r2SCAN predicts that Zr3Ir4Si4 (Immm) has a net magnetic moment μ of 0.00 μB per atom.
r2SCAN predicts that Ti3Sn2C2 (R-3m) has a V/N of 16.0 A^3/atom.
HSE06 predicts that MoSn15Ge31Si16N (P1) has a theoretical E_g of 0.00 eV.
r2SCAN predicts that CsBa7Ir12O38 (R3) has a crystallographic density D_x of 7.87 g/cm3, an E_compound − E_competing phases of 13 meV atom⁻¹, an energy of cohesion of 5.09 eV atom⁻¹ and a density of states at the Fermi energy of 0.21 per eV per atom.
r2SCAN predicts that an isolated Y impurity in YMo15C8 (P1) has a dopant solution energy of 0.47 eV, an E_sol(dopant) at the solubility limit of 1.52 eV and an impurity relaxation volume Ω_rel of 8.6 Å^3.
r2SCAN predicts that the (113) surface of ZrCuGe2 (P4/nmm) has an E_surf of 1.52 J m-2.
r2SCAN predicts that Mo3Ga2N2 (P-6m2) has a theoretical E_g of 0.00 eV.
r2SCAN predicts that a CaAu(2 1 0) slab (Pnma) has an E_surf of 0.68 J m-2.
r2SCAN+D4 predicts that V2Mo3Te10 (C2/m) has a V/N of 25.8 A^3/atom.
G₀W₀@r2SCAN predicts that Ga6SnO10F2 (C2/m) has a theoretical G0W0 band gap of 4.53 eV.
r2SCAN gives Ti8Nb3SbO26 (P2/m) a shear modulus of 66 GPa and an E-modulus of 176 GPa.
HSE06 predicts that Gd2GeO5 (P2_1/c) has a theoretical E_g of 5.65 eV.
r2SCANh predicts that Ag31N16S8O16I (P1) has a theoretical E_g of 1.80 eV.
r2SCAN gives SrCaEr6Ir14Si14 (P4mm) an E_compound − E_competing phases of 5 meV atom⁻¹ and a density of states at the Fermi energy of 0.33 per eV per atom.
PBEsol predicts that a Pt6Al3Ge2Si(3 0 2) slab (P2_1) has an E_surf of 1.56 J m-2.
r2SCAN+rVV10 predicts that Na21Sr2O(CN2)11(NH2) (Cm) has a crystallographic density D_x of 2.42 g/cm3, an E_compound − E_competing phases of 35 meV atom⁻¹ and an energy of cohesion of 4.51 eV atom⁻¹.